Simulation summary

Within DD-PBE0 on HSE06 geometries, the B–Ga complex (B_{Ga}–Ga_{i}) in wurtzite gallium mononitride [P63mc, hexagonal] (charge 0, spin 1/2, about Cs symmetry, nucleus: Ga with 3 N at 1.93 to 1.95 Å and 1 B at 2.02 Å, 2.74 Å from the atom with the most spin) is found to have a CQ(⁶⁹Ga) of 11.3 MHz and a net spin within the atom's Voronoi cell of 0.133 electrons.